Computed values

Formula & System & Theory & Remark & E$_B$(Ir 4f7/2) (E$_F$ = 0, calibrated to one experimental line) [eV] & Binding energy offset of the iridium 4f7/2 photoemission peak from the substrate's own peak [eV] \\
\hline
0.25 ML O(fcc)/Ir(111)-(2×2) & surface Ir atom (bonded to 9 Ir, and to O of the adsorbate; 1.2 Å below the adsorbate-free surface's top heavy atom) beside intact adsorbed MoO2Cl2, surface coverage 0.98 nm⁻² & PBEsol ΔSCF on r²SCAN+rVV10 geometries & its lab check passed, but had no case like this; a bond of the surface opens & 60.92 & 0.11 \\